Calculated properties

Calculations on Al3PAs2 (space group I4/mmm) with MACE-MPA-0 (machine-learned potential) yield an elastic constant C44 of 36.46 GPa, a polycrystalline Poisson's ratio ν (Hill average) of 0.291, a speed of sound (longitudinal, polycrystalline) of 5.923 km/s, a transverse elastic wave velocity in the polycrystal of 3.216 km/s and a θD from the mean sound velocity of 410.4 K. With PET-OMat-S (machine-learned potential), we obtain for the lutetium indium selenide LuInSe2 (space group R-3m) an elastic constant C44 of 22.39 GPa, a polycrystalline Poisson's ratio ν (Hill average) of 0.261, a speed of sound (longitudinal, polycrystalline) of 3.208 km/s, a transverse elastic wave velocity in the polycrystal of 1.825 km/s and a θD from the mean sound velocity of 199.2 K. With PET-OMat-S (machine-learned potential), we obtain for the Ca-Ag-Al compound CaAgAl6 (space group P4/mmm) an elastic constant C44 of 30.63 GPa, a polycrystalline Poisson's ratio ν (Hill average) of 0.332, a speed of sound (longitudinal, polycrystalline) of 5.462 km/s, a transverse elastic wave velocity in the polycrystal of 2.738 km/s and a θD from the mean sound velocity of 335.6 K. With DFT (LDA), we obtain for ordered Sn0.2Si0.3Ge0.5 (space group R3m) an elastic constant C44 of 43.63 GPa, a polycrystalline Poisson's ratio ν (Hill average) of 0.229, a Vickers hardness HV from an empirical formula of 6.982 GPa, a speed of sound (longitudinal, polycrystalline) of 5.169 km/s, a transverse elastic wave velocity in the polycrystal of 3.066 km/s and a θD from the mean sound velocity of 354.9 K. With hybrid DFT (HSE06), we obtain for Al3BAs3Sb (space group P3m1) an elastic constant C44 of 36.50 GPa, a polycrystalline Poisson's ratio ν (Hill average) of 0.268, a Vickers hardness HV from an empirical formula of 6.183 GPa, a speed of sound (longitudinal, polycrystalline) of 5.598 km/s, a transverse elastic wave velocity in the polycrystal of 3.152 km/s and a θD from the mean sound velocity of 372.2 K. With PET-OMAD-S+D3(BJ) (machine-learned potential), we obtain for SrCaNI (space group R-3m) an elastic constant C44 of 35.09 GPa, a polycrystalline Poisson's ratio ν (Hill average) of 0.233, a speed of sound (longitudinal, polycrystalline) of 4.617 km/s, a transverse elastic wave velocity in the polycrystal of 2.724 km/s and a θD from the mean sound velocity of 316.4 K. Calculations on the Zr-Pt-Ag compound ZrPt2Ag (space group I4/mmm) with PET-OMat-S (machine-learned potential) yield an elastic constant C44 of 96.36 GPa, a polycrystalline Poisson's ratio ν (Hill average) of 0.315, a speed of sound (longitudinal, polycrystalline) of 4.420 km/s, a transverse elastic wave velocity in the polycrystal of 2.298 km/s and a θD from the mean sound velocity of 297.5 K. Calculations on ordered ZnS0.25Te0.75 (space group I-42m) with Stillinger-Weber (force field) yield an elastic constant C44 of 34.95 GPa, a polycrystalline Poisson's ratio ν (Hill average) of 0.333, a speed of sound (longitudinal, polycrystalline) of 4.626 km/s, a transverse elastic wave velocity in the polycrystal of 2.314 km/s and a θD from the mean sound velocity of 260.6 K. Calculations on the tantalum vanadium nitride TaVN (space group P-3m1) with PET-MAD-S 1.6 (machine-learned potential) yield an elastic constant C44 of 45.12 GPa, a polycrystalline Poisson's ratio ν (Hill average) of 0.355, a speed of sound (longitudinal, polycrystalline) of 5.495 km/s, a transverse elastic wave velocity in the polycrystal of 2.605 km/s and a θD from the mean sound velocity of 382.4 K. With DFT (PBEsol), we obtain for the indium gallium antimonide InGa5Sb6 (space group P-4m2) an elastic constant C44 of 34.60 GPa, a polycrystalline Poisson's ratio ν (Hill average) of 0.265, a Vickers hardness HV from an empirical formula of 4.169 GPa, a speed of sound (longitudinal, polycrystalline) of 3.926 km/s, a transverse elastic wave velocity in the polycrystal of 2.221 km/s and a θD from the mean sound velocity of 238.0 K. Calculations on the Mg-V-Ga compound MgV2Ga4 (space group I4/mmm) with PET-OMAD-S (machine-learned potential) yield an elastic constant C44 of 66.47 GPa and a polycrystalline Poisson's ratio ν (Hill average) of 0.280. Calculations on Cd2GeSiBi4 (space group I-4) with PET-MAD-S 1.6 (machine-learned potential) yield an elastic constant C44 of 21.71 GPa, a polycrystalline Poisson's ratio ν (Hill average) of 0.318, a speed of sound (longitudinal, polycrystalline) of 2.998 km/s, a transverse elastic wave velocity in the polycrystal of 1.550 km/s and a θD from the mean sound velocity of 159.0 K.